Computed values

The (110) surface of Ti3Mo2Pt [P4/mmm] (4.4 Å film) was studied in LDA (remark: doubtful: it includes the strain energy of another functional's geometry), where its surface formation energy equals 2.6 J m-2.
Within HSE, Zr₆C₃N₂(110) [No. 12] (slab thickness = 4.7 Å) (remark: doubtful: it includes the strain energy of another functional's geometry) is found to have a surface formation energy of 2.6 J m-2.
The (100) surface of MgZn2Te3 [I-4m2] (6.5 Å film) was studied in WC (remark: doubtful: it includes the strain energy of another functional's geometry), where its surface formation energy equals 0.4 J m-2.
Within GGA-PBEsol, ZnGaNO(010) [No. 26] (slab thickness = 16.7 Å) is found to have a surface formation energy of 1.4 J m-2.
Ti₄AlSb(110) [No. 12] (slab thickness = 13.6 Å) was studied in HSE (remark: doubtful: it includes the strain energy of another functional's geometry), where its surface formation energy equals 2.1 J m-2.
Within GGA-PBEsol, the (001) surface of rutile-type PdF2 [P42/mnm] (5.2 Å film) is found to have a surface formation energy of 0.6 J m-2.
Within GGA-PBEsol, Fr₃IrF₆(110) [No. 225] (slab thickness = 10.2 Å) is found to have a surface formation energy of 0.2 J m-2.
The (10-10) surface of Ti2TaRu6Al3 [P-3m1] (3.7 Å film) was studied in r2SCAN+SOC (remark: doubtful: it includes the strain energy of another functional's geometry), where its surface formation energy equals 2.9 J m-2.